DFT results

Calculations on PdIn3 in Cmcm with N12 (remark: doubtful: it relaxed to a cell whose proportions differ from the given one's by over 8%) yield an average DOS within approximately ±0.4 eV of the Fermi level of 0.350 states/eV per atom.
Calculations on Mg_Pt in VPt3 in Pm-3m (4.17% Mg doping) with PBEsol+SOC yield an average DOS within approximately ±0.4 eV of the Fermi level of 0.978 states/eV per atom, a maximum local spin moment of 1.482 μ_B and a max. abs. orbital moment on a single atom of 0.041 μ_B.
Calculations on MgZnS2 in Pmc21 with r²SCAN yield a calculated maximum bandgap in the neighbourhood of the Fermi energy of 3.317 eV and a calculated energy gap between occupied and unoccupied states of 3.317 eV.
Calculations on a substitutional vanadium impurity at the silicon site (site 2 of 3) in orthorhombic barium disilicide (1 out of 16) with AM05 yield a calculated energy gap between occupied and unoccupied states of 0.000 eV.
With PBEsol, we obtain for Ta2Pd4Ag2Hg in Cm a V/N of 15.9 Å3/atom.
With r²SCAN, we obtain for neutral Va_Se in KScSeTe in R3m (28 atoms per supercell) a mean radial displacement of the defect's first coordination shell (positive outward) of 0.245 Å and a max. displacement of host atoms of 0.249 Å.
With N12, we obtain for SnPtS2Se2 in C2 a calculated energy gap between occupied and unoccupied states of 0.000 eV.
With WC, we obtain for the (001) surface of V in Pm-3n (11.2 Å film) (remark: doubtful: it includes the strain energy of another functional's geometry) a surface energy γ of 2.81 J/m². Experiment gives V (bcc, Im-3m) a mean surface energy of 2.5 J/m².
With r²SCAN, we obtain for a neutral Ni vacancy in LaScNi2Sn2 in C2/m (24-atom cell, from the pure elements) an energy of formation of 1.01 eV.
Calculations on the (010) GaAl4P4As surface in Cm (film 7.8 angstroms in thickness) with TASK yield a calculated energy gap of 2.15 eV.
Calculations on neutral Sn_Se in AgSn2TeSe3 in R-3m (28-atom supercell, referenced to the pure elements) with PBEsol yield an energy of formation of 0.93 eV.
Calculations on the (001) CaBi2O4 surface in C2/m (film 12.2 angstroms in thickness) with vdW-DF3-opt2 yield a conduction band minimum below the vacuum level of 3.80 eV.
Calculations on TiCoSi in C2/m with HSE06 yield a calculated energy gap of 0.00 eV.
With r²SCAN, we obtain for the (101) PdNiSn4 surface in P4/mmm (film 3.7 angstroms in thickness) a surface energy γ of 0.66 J/m².
With PBEsol+DMFT, we obtain for NbPtS3Se in Pm a calculated energy gap of 0.00 eV.
Calculations on the (001) La4Y4Sc surface in I4/mmm (film 10.1 angstroms in thickness) with r²SCAN yield a workfunction of 2.71 eV.
With r2SCAN+rVV10, we obtain for Pb_Ir in RhIrB2O6 in R-3 (1 out of 4) an energy of substitution of 0.28 eV.
Calculations on Pt_Rh (site 2 of 3) in La2Rh4GaAs3 in C222 (1 out of 12) with r²SCAN yield a lattice parameter a of 6.024 Å, a length of lattice vector b of 6.056 Å, a length of lattice vector c of 10.19 Å, a mean distance between the dopant and its 4 nearest neighbours of 2.582 Å and a change in average atomic volume of 0.520 %.
With r²SCAN, we obtain for a neutral W-on-Ta antisite (site 3 of 3) in Ta5WAl2C4 in P-3m1 (48-atom cell, from the pure elements) an energy of formation of 2.00 eV.
Calculations on Y4N2Br5Cl in Cm with SevenNet-l3i5+D3(BJ) (machine-learned potential) yield a ΔHf of -2.10 eV per atom.
With LDA, we obtain for neutral In_Ga (site 2 of 2) in ScInGaN3 in C2 (36-atom supercell, referenced to the pure elements) (remark: doubtful: it includes the strain energy of another functional's geometry) an energy of formation of 0.53 eV.
With BLYP, we obtain for the (10-10) ScAg2InO4 surface in P-3m1 (film 14.0 angstroms in thickness) a conduction band minimum below the vacuum level of 4.37 eV.
With PBEsol+DMFT, we obtain for CoNiV4Se8 in P-1 a maximum PM-phase persistent d-shell moment of 0.699 μ_B, a largest equal-time local magnetic moment of any d shell of 1.985 μ_B and a quasiparticle mass enhancement factor m*/mb of 1.798.
With HSE06, we obtain for a (10-10) slab of potassium chromium disulfide (KCrS2) in P-3m1 (film 12.4 angstroms in thickness) an E_vac − E_VBM of 4.66 eV.